Computed values

At the HSE06 level, substitutional Al on the Hf site next to the O vacancy in m-hafnia (charge +2, spin 1/2, on the O site with 3 Hf at a mean 2.08 Å, about C1 symmetry, nucleus: Hf with 6 O at 2.02 to 2.18 Å, 2.13 Å from the atom with the most spin) (remark: the isotropic part lacks core polarization) shows a ¹⁷⁷Hf principal hyperfine coupling constant (smallest in magnitude) of -21.4 MHz, a ¹⁷⁷Hf HFC principal value Aii (second largest in magnitude) of -22.3 MHz and a hafnium-177 hyperfine interaction tensor eigenvalue farthest from zero of -24.2 MHz.